First-principles data

bare Ru(0001) surface, tricarbonyl(trimethylenemethane)ruthenium adsorbed on a full inhibitor layer of diethyl sulfide (bound by Et2S → C2H5S* + C2H5*; 2.5 per nm²), 1.57 nm² supercell / r²SCAN+rVV10 / min. d(H···H) between adsorbate and inhibitor 2.28 Å / Δz of the precursor's Ru from the undisturbed layer's top heavy atom, positive above it 2.2 Å / Bader net charge of the adsorbate -0.02 e
bare Cu(100) surface, bis(ethylcyclopentadienyl)ruthenium adsorbed on a full inhibitor layer of butanethiol (bound by BuSH → C4H9S* + ½ H2; 5.9 per nm²), less one molecule per cell,, 1.01 nm² supercell / r²SCAN+rVV10 (remark: crowded by its periodic images; the reference layer relaxed to a lower form) / min. d(H···H) between adsorbate and inhibitor 2.15 Å / Δz of the precursor's Ru from the undisturbed layer's top heavy atom, positive above it 3.0 Å / Bader net charge of the adsorbate 0.01 e